| formula | symmetry | case | theory | remark | result |
|---|---|---|---|---|---|
| an extra Hf atom in amorphous Si3N4 | - | charge 0, mean over cells | r²SCAN | a learned potential made the glass | Bader charge of Hf at the transition state of migration 2.02 e; net spin moment at the migration saddle point 0.0 μ_B; d_min(Hf–X), X = any atom, migration saddle point 2.01 Å; network deformation energy of the glass in the activated state of the diffusion hop 10.93 eV |
| clean Ru(0001) | - | band of the C-H stretch of CH bonded to two C and Ru (7 modes per cell) at the reacting site after the step RuCp2 → C10H9Ru* + H* (RuCp2 dissociates at a C-H bond of a ring), simulation cell of 1.0 nm² | GGA-PBEsol | the product may have lower forms | mean length of the bonds involved in the stretch 1.091 Å |
| HF on Rh(100) | - | - | optB88-vdW//rev-vdW-DF2 | the same calculation in rev-vdW-DF2 missed its lab check | binding energy to the surface (negative if bound) -0.23 eV |
| titanium nitride (TiN) | Fm-3m | cleavage through a sheet of Mn on Ti sites in the (100) plane, Mn at 2.79 atoms per nm² = 1 per 4 primitive cells of the plane, no net charge, fracture between atomic planes spaced 2.12 Å, Ti+N-terminated on both sides | RPBE on rescaled r2SCAN geometries | not checked against measurements | change in relaxed ideal work of fracture per Mn atom (energy at the new surface minus that in the bulk, negative if embrittling) -0.42 eV; relative change in relaxed cleavage energy compared with the pristine crystal -8.9 %; relaxed cleavage energy (sum over both faces) 1.862 J/m² |
| TaCl* → Ta* + Cl* on Si-terminated TaSi2(10-12) with 15.7 Si/nm² preadsorbed | - | A = 1.53 nm² | optB88-vdW//rev-vdW-DF2 | the same calculation in rev-vdW-DF2 missed its lab check on clean surfaces' barriers; an adsorbed state may be short-lived; the layer has a lower arrangement that the search missed; the surface itself rearranges; the layer rearranges into a higher form than its reference, and a lower one may exist; the layer is metastable; only an estimate, as no saddle converged | activation energy from the adsorbed reactant 1.21 eV |
| In vacancy near the pseudomorphic In0.5Ga0.5As/InP(001) interface | - | 0.8 Å into InP from interface 1, local environment 2 As + 2 P | HSE | one site in one model; a metastable level; a broken-symmetry spin state; this method missed its lab check | ε_vert(-1→-2) − E_VBM(In0.5Ga0.5As) 0.45 eV; E(q = -2, geometry of q = -1) − E(q = -2, relaxed geometry) 0.25 eV; ε_vert(-2→-1) − E_VBM(In0.5Ga0.5As) 0.06 eV; E(q = -1, geometry of q = -2) − E(q = -1, relaxed geometry) 0.14 eV; mass-weighted displacement ΔQ between charge states -1 and -2 4.7 amu^½ Å |
| SiO2 on (1-100) 4H-SiC | - | O vacancy (charge +2; 2.6 Å into the amorphous SiO2 from the interface; nearest its centre are Si at 2.0 Å, Si at 2.1 Å and O at 2.1 Å) in a stack | PBEsol on HSE06 geometries | atoms' shifts narrowly missed their lab check; one small model of the interface | defect-induced initial-state ΔEB(O 1s) for one atom at a distance of 2.8 Å from the defect center 1.06 eV; defect-induced initial-state ΔEB(C 1s) for one atom at a distance of 3.0 Å from the defect center 1.53 eV; defect-induced initial-state ΔEB(O 1s) for one atom at a distance of 3.0 Å from the defect center 2.35 eV; defect-induced initial-state ΔEB(O 1s) for one atom at a distance of 3.5 Å from the defect center 0.80 eV; defect-induced initial-state ΔEB(Si 2p) for one atom at a distance of 3.5 Å from the defect center 1.24 eV; defect-induced initial-state ΔEB(C 1s) for one atom at a distance of 3.5 Å from the defect center 0.89 eV |
| the reaction tmeda* → CH3N(CH3)CH2CH2* + N(CH3)2* on Al-terminated Ni2Al3(10-11) | - | tmeda: tetramethylethylenediamine | harmonic transition-state theory on r2SCAN+rVV10//rev-vdW-DF2 | the same calculation in rev-vdW-DF2 missed its lab check on barriers | log10 of the forward rate coefficient in s⁻¹ at 200 °C 4.3; log10 of the forward rate coefficient in s⁻¹ at 300 °C 6.0; log10 of the forward rate coefficient in s⁻¹ at 400 °C 7.3; log10 of the reverse rate coefficient in s⁻¹ per surface site at 300 °C, for unit coverages of the reacting species -13.5; reactive sticking coefficient at 300 °C (log10) 0.0 |
| amorphous In-Ga oxide (In:Ga = 3:1) | - | In atom (bonded to 6 O at 2.11 to 2.29 Å) (the lower in coupling of 2 such), defect-free, quenched sample 5 | r²SCAN | such values missed their lab check, which had only other elements; a learned potential made the glass | quadrupole coupling constant C_Q of ¹¹⁵In 115 MHz; EFG asymmetry parameter η 0.52 |
| amorphous In-Zn mixed oxide with a molar In-to-Zn ratio of 1:1 | - | Zn atom (neighbours O at 1.99, 2.01, 2.03 and 2.08 Å; nearest metal Zn at 2.96 Å; 2.26 Å from the defect) at interstitial H (charge +1; as a hydroxyl; nearest metals Zn at 2.3 Å, Zn at 2.3 Å, Zn at 2.6 Å, In at 2.6 Å and In at 2.8 Å) | r²SCAN | not checked against measurements; a learned potential made the glass; without the cell's charged background, about 0.2 eV higher per unit of positive charge; with the core hole its sign may differ | ΔEB(Zn 1s, initial state) with respect to the pristine-film Zn average 0.46 eV; initial-state Zn 1s core-level shift (CLS) from the same atom's binding energy in the pristine structure 0.37 eV |
| β-Si3N4(0001) (OH: 6.0 nm⁻², NH: 6.0 nm⁻²) | - | those unreacted O-H bonds that were held in place (6 per cell) around the step O-H* + HfCl4 → O-HfCl3* + HCl, simulation cell of 1.5 nm² | finite-field PBEsol | not checked against measurements; the product may have lower forms; each bond is taken as a local mode | ΣI_IR of their stretches (after the step, E ∥ surface normal) 92 km/mol |
| reaction Ni(iPr-dad)* → Ni* + iPr-dad* on Ni/Si-terminated NiSi(010) (axes b < a < c) | - | iPr-dad: 1,4-diisopropyl-1,4-diazabutadiene | harmonic transition-state theory on rev-vdW-DF2 | this method missed its lab check on barriers; the surface itself rearranges | log10 of the forward rate coefficient in s⁻¹ at 200 °C 8.2; log10 of the forward rate coefficient in s⁻¹ at 300 °C 9.0; log10 of the forward rate coefficient in s⁻¹ at 400 °C 9.5 |
| amorphous In-Ga mixed oxide with a molar In-to-Ga ratio of 1:2 | - | O atom (of a hydroxyl; neighbours Ga at 1.90 Å (which has 4 O), Ga at 1.94 Å (4 O); H at 0.979 Å; 0.98 Å from the defect) at interstitial H (charge +1; as a hydroxyl; nearest metals Ga at 2.4 Å, Ga at 2.4 Å, Ga at 3.0 Å, Ga at 3.1 Å and In at 3.4 Å) | LAK with a full core hole on r2SCAN geometries | such values missed their lab check; a learned potential made the glass | O K-edge XAS onset shift vs. the same atom in the defect-free structure 2.87 eV; O K-edge XAS centroid shift vs. the same atom in the defect-free structure 0.94 eV |
| amorphous Ga-Zn mixed oxide with a molar Ga-to-Zn ratio of 1:2 | - | O atom (bonded to 2 Ga and 1 Zn; 2.82 Å from the defect) at interstitial H (charge -1; as H on metal; nearest metals Ga at 1.7 Å, Zn at 1.7 Å, Ga at 2.6 Å, Zn at 2.9 Å and Zn at 3.3 Å) | r²SCAN | such values missed their lab check; a learned potential made the glass; usually not the lowest form at this charge; the sign means little, as η is near 1 | oxygen-17 quadrupolar coupling C_Q 4.86 MHz; EFG asymmetry parameter η 0.92 |
| Ti-doped polar orthorhombic ZrO2 (Pca2₁) with Ti on 12.5% of cation sites | - | (001) film, -2% biaxial strain, Zr28Ti4O64 SQS cell, homogeneous polarization switching with polar and spacer layers interchanged | r²SCAN | not checked against measurements | polarization reversal barrier 43.9 meV per formula unit; energy difference between the reversed and initial states at fixed dopant positions 0.0 meV per formula unit; half the switched polarization along c 58.7 μC/cm² |
| atomic H coadsorbed with a pre-existing Si adlayer (7.2 atoms nm⁻²) on Si-terminated tetragonal WSi2(112) | - | A = 1.24 nm² | rev-vdW-DF2 | the surface itself rearranges; an adsorbed state may be short-lived | net charge of the adsorbed species by Bader analysis -0.61 e; change in work function due to adsorption -0.15 eV; highest-frequency harmonic mode of the adsorbate 2063 cm-1 |